Calculated properties

Crystal & Space group & Functional & Result \\
\hline
NPbTb$_{2}$ & #194 & r2SCAN & plasma energy ħω_p (r2SCAN) 3.89 eV; ρ(300 K) for 8 nm × 8 nm wire from r2SCAN 34.0 μΩ·cm; electrical resistivity due to phonon scattering at 77 K, calculated with Ziman's formula and the r2SCAN functional 4.70 μΩ·cm; r2SCAN Drude scattering time τ at 300 K 12.1 fs; r2SCAN phonon-limited TCR at 300 K 0.366 % per K; maximum-to-minimum directional resistivity ratio from the r²SCAN functional 6.03 \\
Sr$_{4}$Cd$_{3}$Tl & I4/mmm & r2SCAN & plasma energy ħω_p (r2SCAN) 3.92 eV; electrical resistivity due to phonon scattering at 77 K, calculated with Ziman's formula and the r2SCAN functional 7.45 μΩ·cm; Drude relaxation time at 300 K 9.8 fs; r2SCAN phonon-limited TCR at 300 K 0.339 % per K; maximum-to-minimum directional resistivity ratio from the r²SCAN functional 1.09; ρ$_{ph}$(300 K) along the best-conducting direction (r2SCAN) 30.56 μΩ·cm \\
Y$_{8}$As$_{3}$S$_{4}$ & C2/m & r2SCAN & plasma energy ħω_p (r2SCAN) 2.83 eV; ρ(300 K) for 8 nm × 8 nm wire from r2SCAN 72.8 μΩ·cm; electrical resistivity due to phonon scattering at 77 K, calculated with Ziman's formula and the r2SCAN functional 6.63 μΩ·cm; r2SCAN Drude scattering time τ at 300 K 13.5 fs; temperature coefficient of resistivity (TCR) due to electron-phonon scattering at 300 K 0.367 % per K; maximum-to-minimum directional resistivity ratio from the r²SCAN functional 1.08 \\
LiLa$_{2}$Ni$_{4}$Ge$_{3}$ & P$\bar{4}$m2 & r2SCAN & plasma energy ħω_p (r2SCAN) 3.55 eV; ρ(300 K) for 8 nm × 8 nm wire from r2SCAN 68.5 μΩ·cm; electrical resistivity due to phonon scattering at 77 K, calculated with Ziman's formula and the r2SCAN functional 12.57 μΩ·cm; r2SCAN Drude scattering time τ at 300 K 5.9 fs; r2SCAN phonon-limited TCR at 300 K 0.351 % per K; ρ$_{max}$/ρ$_{min}$ over crystal directions 1.74 \\
Sr$_{2}$Rh$_{6}$P$_{5}$ & I4/mmm & r2SCAN & plasma energy ħω_p (r2SCAN) 3.67 eV; ρ(300 K) for 8 nm × 8 nm wire from r2SCAN 40.9 μΩ·cm; electrical resistivity due to phonon scattering at 77 K, calculated with Ziman's formula and the r2SCAN functional 5.09 μΩ·cm; r2SCAN Drude scattering time τ at 300 K 10.9 fs; temperature coefficient of resistivity (TCR) due to electron-phonon scattering at 300 K 0.372 % per K; maximum-to-minimum directional resistivity ratio from the r²SCAN functional 2.32 \\
KAuSn & C2/m & the bands' velocities (r2SCAN, with PBEsol's spin-orbit correction) & plasma energy ħω_p (r2SCAN) 3.34 eV \\
Hf$_{3}$AlO & Cmcm & the bands' velocities (r2SCAN, with PBEsol's spin-orbit correction) & plasma energy ħω_p (r2SCAN) 3.54 eV \\
ordered W$_{0.5}$Mo$_{0.5}$ & Cmmm & the bands' velocities (r2SCAN, with PBEsol's spin-orbit correction) & plasma energy ħω_p (r2SCAN) 7.58 eV \\
ThPt$_{3}$B & P4mm & the bands' velocities (r2SCAN, with PBEsol's spin-orbit correction) & plasma energy ħω_p (r2SCAN) 4.17 eV \\
TbNiGe & Pnma & r2SCAN & plasma energy ħω_p (r2SCAN) 3.52 eV; Drude relaxation time at 300 K 8.3 fs; temperature coefficient of resistivity (TCR) due to electron-phonon scattering at 300 K 0.352 % per K; ρ$_{max}$/ρ$_{min}$ over crystal directions 1.86; phonon-limited resistivity along the most conductive direction at 300 K 33.90 μΩ·cm \\
Nd2Ta3Si4 & P21/c & r2SCAN & plasma energy ħω_p (r2SCAN) 2.48 eV; ρ(300 K) for 8 nm × 8 nm wire from r2SCAN 81.7 μΩ·cm; electrical resistivity due to phonon scattering at 77 K, calculated with Ziman's formula and the r2SCAN functional 9.73 μΩ·cm; r2SCAN Drude scattering time τ at 300 K 11.4 fs; r2SCAN phonon-limited TCR at 300 K 0.378 % per K; ρ$_{max}$/ρ$_{min}$ over crystal directions 1.64 \\
TaMo & Cmmm & the bands' velocities (r2SCAN, with PBEsol's spin-orbit correction) & plasma energy ħω_p (r2SCAN) 7.75 eV \\
LiCu$_{2}$Se$_{2}$ & P$\bar{3}$m1 & r2SCAN & plasma energy ħω_p (r2SCAN) 3.06 eV; ρ(300 K) for 8 nm × 8 nm wire from r2SCAN 59.4 μΩ·cm; ρ$_{ph}$(77 K) from Ziman's resistivity formula 9.27 μΩ·cm; r2SCAN Drude scattering time τ at 300 K 10.2 fs; r2SCAN phonon-limited TCR at 300 K 0.354 % per K; maximum-to-minimum directional resistivity ratio from the r²SCAN functional 1.77 \\
Pd$_{5}$BiSe$_{2}$ & I4/mmm & r2SCAN & plasma energy ħω_p (r2SCAN) 4.36 eV; ρ(300 K) for 8 nm × 8 nm wire from r2SCAN 37.5 μΩ·cm; electrical resistivity due to phonon scattering at 77 K, calculated with Ziman's formula and the r2SCAN functional 8.87 μΩ·cm; r2SCAN Drude scattering time τ at 300 K 6.3 fs; r2SCAN phonon-limited TCR at 300 K 0.343 % per K; ρ$_{max}$/ρ$_{min}$ over crystal directions 6.71 \\
Ho$_{3}$Ni$_{6}$Al$_{2}$ & Im$\bar{3}$m & r2SCAN & plasma energy ħω_p (r2SCAN) 2.24 eV; ρ(300 K) for 8 nm × 8 nm wire from r2SCAN 97.5 μΩ·cm; electrical resistivity due to phonon scattering at 77 K, calculated with Ziman's formula and the r2SCAN functional 8.92 μΩ·cm; Drude relaxation time at 300 K 16.1 fs; r2SCAN phonon-limited TCR at 300 K 0.368 % per K; maximum-to-minimum directional resistivity ratio from the r²SCAN functional 1.00 \\
Zr$_{4}$CuGe & I422 & r2SCAN & plasma energy ħω_p (r2SCAN) 3.02 eV; ρ(300 K) for 8 nm × 8 nm wire from r2SCAN 75.0 μΩ·cm; electrical resistivity due to phonon scattering at 77 K, calculated with Ziman's formula and the r2SCAN functional 17.10 μΩ·cm; r2SCAN Drude scattering time τ at 300 K 5.4 fs; r2SCAN phonon-limited TCR at 300 K 0.355 % per K; maximum-to-minimum directional resistivity ratio from the r²SCAN functional 2.03 \\
ScMg$_{2}$Ni & I4/mmm & r2SCAN & plasma energy ħω_p (r2SCAN) 4.87 eV; ρ(300 K) for 8 nm × 8 nm wire from r2SCAN 27.9 μΩ·cm; ρ$_{ph}$(77 K) from Ziman's resistivity formula 3.23 μΩ·cm; r2SCAN Drude scattering time τ at 300 K 11.4 fs; r2SCAN phonon-limited TCR at 300 K 0.356 % per K; maximum-to-minimum directional resistivity ratio from the r²SCAN functional 1.31 \\
CsCl-type CaHg & Pm$\bar{3}$m & the bands' velocities (r2SCAN, with PBEsol's spin-orbit correction) & plasma energy ħω_p (r2SCAN) 5.80 eV \\
Ca$_{5}$Au$_{2}$ & C2/c & r2SCAN & plasma energy ħω_p (r2SCAN) 3.01 eV; ρ(300 K) for 8 nm × 8 nm wire from r2SCAN 54.3 μΩ·cm; electrical resistivity due to phonon scattering at 77 K, calculated with Ziman's formula and the r2SCAN functional 8.01 μΩ·cm; Drude relaxation time at 300 K 14.4 fs; r2SCAN phonon-limited TCR at 300 K 0.344 % per K; maximum-to-minimum directional resistivity ratio from the r²SCAN functional 1.26 \\
Sc$_{3}$Se$_{4}$ & Cmmm & r2SCAN & plasma energy ħω_p (r2SCAN) 3.40 eV; ρ(300 K) for 8 nm × 8 nm wire from r2SCAN 47.9 μΩ·cm; electrical resistivity due to phonon scattering at 77 K, calculated with Ziman's formula and the r2SCAN functional 3.48 μΩ·cm; r2SCAN Drude scattering time τ at 300 K 15.2 fs; r2SCAN phonon-limited TCR at 300 K 0.374 % per K; maximum-to-minimum directional resistivity ratio from the r²SCAN functional 1.09 \\
Nb$_{8}$GaC$_{4}$ & C2/m & r2SCAN & plasma energy ħω_p (r2SCAN) 2.80 eV; ρ(300 K) for 8 nm × 8 nm wire from r2SCAN 65.3 μΩ·cm; electrical resistivity due to phonon scattering at 77 K, calculated with Ziman's formula and the r2SCAN functional 9.32 μΩ·cm; r2SCAN Drude scattering time τ at 300 K 8.1 fs; temperature coefficient of resistivity (TCR) due to electron-phonon scattering at 300 K 0.398 % per K; maximum-to-minimum directional resistivity ratio from the r²SCAN functional 2.18 \\
Pd$_{13}$Te$_{3}$ & Fd$\bar{3}$m & r2SCAN & plasma energy ħω_p (r2SCAN) 3.69 eV; ρ(300 K) for 8 nm × 8 nm wire from r2SCAN 67.6 μΩ·cm; electrical resistivity due to phonon scattering at 77 K, calculated with Ziman's formula and the r2SCAN functional 10.15 μΩ·cm; Drude relaxation time at 300 K 7.6 fs; r2SCAN phonon-limited TCR at 300 K 0.343 % per K; maximum-to-minimum directional resistivity ratio from the r²SCAN functional 1.00 \\
NaBa$_{4}$Cd$_{3}$ & Pmmm & r2SCAN & plasma energy ħω_p (r2SCAN) 3.30 eV; ρ(300 K) for 8 nm × 8 nm wire from r2SCAN 63.9 μΩ·cm; electrical resistivity due to phonon scattering at 77 K, calculated with Ziman's formula and the r2SCAN functional 12.96 μΩ·cm; Drude relaxation time at 300 K 8.1 fs; r2SCAN phonon-limited TCR at 300 K 0.338 % per K; maximum-to-minimum directional resistivity ratio from the r²SCAN functional 1.50 \\
Na$_{2}$ZrN$_{2}$ & P$\bar{3}$m1 & r2SCAN & plasma energy ħω_p (r2SCAN) 2.20 eV; ρ(300 K) for 8 nm × 8 nm wire from r2SCAN 61.8 μΩ·cm; ρ$_{ph}$(77 K) from Ziman's resistivity formula 2.60 μΩ·cm; r2SCAN Drude scattering time τ at 300 K 33.0 fs; r2SCAN phonon-limited TCR at 300 K 0.433 % per K; maximum-to-minimum directional resistivity ratio from the r²SCAN functional 1.94 \\